Computed values

r²SCAN+rVV10 on rescaled rev-vdW-DF2 geometries run on Mo in place of one Ta atom 1.2 Å below the Si-terminated TaSi2(10-12) surface (remark: the same calculation in rev-vdW-DF2 missed its lab check on pure metals) finished: substitution energy (Mo taken from solid Mo, Ta returned to solid Ta) = 0.17 eV, segregation energy (from the like site 4.2 Å deep, negative if this site is favored) = -0.04 eV
RPBE//rev-vdW-DF2 run on splitting of chemisorbed Ni(NO) into a nickel adatom and adsorbed NO on NiSi(111) with a mixed nickel/silicon termination (remark: this method puts whole depositions too far uphill) finished: reaction energy (each species adsorbed separately) = -0.19 eV
r2SCAN meta-GGA run on monoclinic ZrO2 of space group P21/c with a cation-site Ce fraction of 6.25%, dopants filling adjacent cation planes in sequence normal to the polar phase's b axis, relaxed lattice, Zr30Ce2O64 simulation cell finished: shortest edge of the pseudocubic cell = 5.182 Å, middle edge of the pseudocubic cell = 5.245 Å, longest edge of the pseudocubic cell = 5.352 Å
r²SCAN+rVV10 run on N-covered Ni(100) at a coverage of 8.3 N atoms/nm², starting from the clean surface, simulation cell with a 0.96 nm² cross-section parallel to the surface (remark: its electronic state is in doubt) finished: mean Bader charge (added N bonded to 4 Ni) = -1.06 e, mean N-Ni bond length (added N bonded to 4 Ni) = 1.807 Å